DFT results

BaIrRh2In4(10-10) (space group R-3m), 3.9 Å film; DFT (LDA); computed energy band gap 0.00 eV
Nb4VGa3(101) (space group I4/mcm), 4.4 Å film; BEEF-vdW (remark: doubtful: it includes the strain energy of another functional's geometry); surface energy 2.02 J m⁻²
Cd2Zn2SeTe3 (space group C2), I-for-Te substitution (I_Te) (site 1 of 2), 1 in 12; DFT-HSE06 (remark: doubtful: it includes the strain energy of another functional's geometry); ΔE_sub 1.35 eV
InSn2Sb3 (space group I4/mmm); DFT-PBEsol (remark: doubtful); electronic DOS in a window of about ±0.4 eV centered on the Fermi energy 0.481 states/eV per atom